Simulation summary

- Cs2TiSe3 (space group Cmcm, no. 63), (010) in-plane biaxial strain of +2%: PET-MAD-S 1.6 (machine-learned potential) V/N 36.1 Å3/atom
- Ti2NbAl5 (space group Pmmm, no. 47): HSE12s lowest zone-center optical phonon frequency (negative if imaginary) 167.9 cm-1
- MoAg8 (space group I4/mmm, no. 139): optB88-vdW density of states within about 0.2 eV of the Fermi energy 0.524 states/eV per atom, spin polarization near the Fermi level -16.97 %, largest local magnetic moment (spin contribution) 2.678 μB
- Co2HfSi2 (space group I4/mmm): r2SCAN+SOC density of states within about 0.2 eV of the Fermi energy 0.429 states/eV per atom
- CrB-type NiB, uniaxially strained by -1.5% along [010]: hybrid DFT (HSE06) computed band gap 0.00 eV [lab value: unstrained NiB (Cmcm): band gap = 0 eV (metallic, no gap)]
- Ta2WRu2 (space group I4mm, no. 107): PET-OMat-S (machine-learned potential) (remark: doubtful: the cell is unstable against strain in DFT) compression modulus 237 GPa
- TaRu2In (space group Fm-3m, no. 225): HSE12s (remark: doubtful) computed band gap 0.50 eV
- Mo2PtRh (space group I4/mmm): DFT-PBEsol room-temperature resistivity 13.6 μΩ·cm